Simulation summary

Crystal  System  Theory  Remark  Minimum Zn-Mo distance from the solute [angstrom]  Minimum Zn-C distance from the solute [angstrom]  net Bader charge of the Zn solute [e]  Atomic volume of the Zn solute (Voronoi) [Å3]
Zn at the coincidence interface of Mo(110) with two sheets of graphene  preferred site, 1 solute/1.12 nm², 16:22 surface cells, twisted by 6.2°, graphene strained by -0.1% and -2.6% in plane  r2SCAN+rVV10  an idealized interface, with no sites tried inside the graphene  2.66  3.16  -0.15  17.0